Within HSE06, InAl2GaN2Sb2 (space group Pm) is found to have a cell volume per atom of 20 Å³ per atom. CaScB4 (space group P6/mmm) was studied in BEEF-vdW, where its cell volume per atom equals 11 Å³ per atom.